According to r²SCAN, TaFe4B2 (space group Cmmm, No. 65) has a formation energy per atom of -0.3 eV atom⁻¹.
At the r²SCAN level, Sc6Ni5Cu (space group Cmmm, No. 65) shows a 44 component of the elastic stiffness tensor in Voigt notation of 49.7 GPa, a 55 component of the elastic stiffness tensor in Voigt notation of 49.6 GPa and a 66 component of the elastic stiffness tensor in Voigt notation of 44.5 GPa.
According to r²SCAN, Hf5NbC5 (space group C2/m) has a CIELAB lightness of 74, an a* value of 2, a yellowness (b*) of 5 and a chroma C* of 5.
According to r2SCAN+rVV10, K3ScU2S6 (space group C2/m, No. 12) has a Sc local moment of 0.13 μB and a U local moment of 2.51 μB.
According to r²SCAN, BaRuSbO6 (space group P312, No. 149) has a B/G of 2.44, a longitudinal elastic wave velocity (vl) of 5.28 km/s, a S-wave velocity VS of 2.72 km/s, an average sound velocity of 3.05 km/s, a TD of 364 K and a minimum lattice thermal conductivity of 0.96 W/(m K).
According to r²SCAN, KAgSeO4 (space group P31c, No. 159) has an in-plane electron effective mass m*ab of 0.44 m_e and a me* along c of 0.63 m_e.
According to r2SCAN+rVV10, MnAuTe4 (space group C2/m, No. 12) has a D(EF) with spin-orbit interaction of 0.38 per eV per atom.
At the r²SCAN level, Y3MgCu8 (space group R3m, No. 160) shows a mean Bader basin volume V_Bader of Y of 15.6 Å³, a mean Bader basin volume V_Bader of Mg of 6.7 Å³ and a mean Bader basin volume V_Bader of Cu of 17.5 Å³.
According to r²SCAN, BaCa2Ga (space group Cmcm, No. 63) has a Vzz at the Ba nucleus of -10.5 ×10²¹ V/m², an asymmetry parameter of the electric field gradient at Ba of 0.52, a Ba quadrupolar coupling constant CQ (absolute value) of 59.7 MHz, a highest NQR transition frequency for Ba of 31.2 MHz, a Vzz at the Ca nucleus of 1.78 ×10²¹ V/m² and an asymmetry parameter of the electric field gradient at Ca of 0.60.
According to r2SCAN+U, CsK2NpO4 (space group C2/m, No. 12) has a K quadrupolar coupling constant CQ (absolute value) of 5.63 MHz and a highest NQR transition frequency for K of 3.05 MHz.
According to r2SCAN+rVV10, C32H30Ag2N4O8 (space group P-1, No. 2) has a bulk modulus B0 of 26 GPa.
According to r²SCAN, Ta5RuRh4 (space group P4/mmm, No. 123) has an unscreened Drude ħω_p of 6.28 eV, a minimum unscreened plasma energy over polarizations of 5.20 eV, a lowest plasmon frequency of 10.11 eV, a solar-weighted absorptance of an optically thick sample of 37 %, a visible light transmission (VLT) through a 10 nm film of 16 % and a hyperbolic bandwidth of 0.00 eV.
At the r²SCAN level, ZnMnSnS4 (space group Imma, No. 74) shows a 44 component of the elastic stiffness tensor in Voigt notation of 49.1 GPa, a 55 component of the elastic stiffness tensor in Voigt notation of 41.6 GPa and a 66 component of the elastic stiffness tensor in Voigt notation of 21.9 GPa.
According to r²SCAN, Mg4Rh2SnSi (space group P-6m2, No. 187) has a mean Bader basin volume V_Bader of Mg of 6.7 Å³, a mean Bader basin volume V_Bader of Rh of 34.0 Å³, a mean Bader basin volume V_Bader of Sn of 26.2 Å³ and a mean Bader basin volume V_Bader of Si of 23.4 Å³.
According to r2SCAN+rVV10, BaAu2AsSe4 (space group I222, No. 23) has a plasma frequency ωp of 1.69 eV, a Fermi-surface rms average of vF of 2.64 ×10⁵ m/s, a ρ·λ of 48.5 ×10⁻¹⁶ Ω m², a minimum plasma frequency of 1.41 eV, a Drude plasma energy (maximum over directions) of 2.02 eV and a product of resistivity and electron mean free path along the most favourable axis of 33.1 ×10⁻¹⁶ Ω m².
At the r²SCAN level, CsHgHF6 (space group Cm, No. 8) shows a mean Bader basin volume V_Bader of Cs of 34.9 Å³, a mean Bader basin volume V_Bader of Hg of 14.3 Å³, a mean Bader basin volume V_Bader of H of 0.9 Å³ and a mean Bader basin volume V_Bader of F of 16.0 Å³.
According to r²SCAN, NaCu2NbS4 (space group Ama2, No. 40) has a me* along a of 0.94 m_e, a me* along c of 2.0 m_e and an electron effective mass along the b axis of 48 m_e.
According to r2SCAN+rVV10, C16H20Cl2CuN4O10 (space group P-1, No. 2) has an electron effective mass at 3° from the b axis of 25 m_e.
According to r2SCAN+U, MnP2O6 (space group C2/c, No. 15) has an avg. spin mag. moment per Mn (own + induced) of 5 μB.
According to r²SCAN, Y6AsP3Se2 (space group C2/m, No. 12) has an absorptive part of the interband relative permittivity at 0.5 eV of 4.8, an absorptive part of the interband relative permittivity at 0.75 eV of 1.3, an absorptive part of the interband relative permittivity at 1 eV of 0.77, an absorptive part of the interband relative permittivity at 1.25 eV of 0.97, an absorptive part of the interband relative permittivity at 1.5 eV of 0.95 and an absorptive part of the interband relative permittivity at 2 eV of 3.3.
At the r2SCAN shifted to the HSE06 gap level, Li3Nb7O19 (space group P63/m, No. 176) shows a RI at 589 nm (polarization ⊥ c) of 2.37 and a nc(589 nm) of 2.44.
At the r²SCAN level, TaV2Al4 (space group I4/mmm, No. 139) shows a formation energy per atom of -0.3 eV atom⁻¹.
According to r²SCAN, HfZrRh (space group P4/nmm, No. 129) has a mean interband ε″ (800–2500 nm) of 36.
According to r2SCAN+rVV10, Li3LuBr6 (space group C2, No. 5) has an electron effective mass for density of states calculations of 2.8 m_e, an effective conduction band density of states (300 K) of 1.2e+20 cm⁻³, a splitting between the lowest and second-lowest conduction bands of 0.09 eV, an effective mass of holes of 1.9 m_e, a hole DOS effective mass of 3.2 m_e and an effective density of states in the valence band at 300 K of 1.4e+20 cm⁻³.